First-principles data

Task: estimate the r²SCAN result for Y<sub>4</sub>CON<sub>2</sub> (No. 139).
Answer: single-crystal elastic constant C11 317 GPa, single-crystal elastic constant C12 76.4 GPa, single-crystal elastic constant C13 75.6 GPa, single-crystal elastic constant C33 302 GPa, single-crystal elastic constant C44 118 GPa and single-crystal elastic constant C66 123 GPa

Task: estimate the r²SCAN result for RhIrSi (F-43m).
Answer: imaginary part of the interband dielectric function at 0.5 eV 47, imaginary part of the interband dielectric function at 0.75 eV 29, imaginary part of the interband dielectric function at 1 eV 17, imaginary part of the interband dielectric function at 1.25 eV 11, imaginary part of the interband dielectric function at 1.5 eV 8.0 and imaginary part of the interband dielectric function at 2 eV 11

Q: What does r2SCAN+U give for Ca<sub>2</sub>CuF<sub>6</sub> (No. 136)?
A: The nearest-neighbour Cu–F distance is 1.94 angstrom and the nearest-neighbour Ca–F distance is 2.20 angstrom.

Q: What does r²SCAN give for Sc<sub>2</sub>Co<sub>5</sub>InB<sub>2</sub> (No. 127) (remark: metallic, and in good metals electrons carry most of the heat)?
A: The bulk-to-shear modulus ratio is 1.62, the longitudinal elastic wave velocity (v<sub>l</sub>) is 6.50 km/s, the speed of sound (transverse waves) is 3.78 km/s, the average speed of sound is 4.20 km/s, the Θ<sub>D</sub> is 549 K and the theoretical minimum κ<sub>L</sub> is 1.5 W m⁻¹ K⁻¹.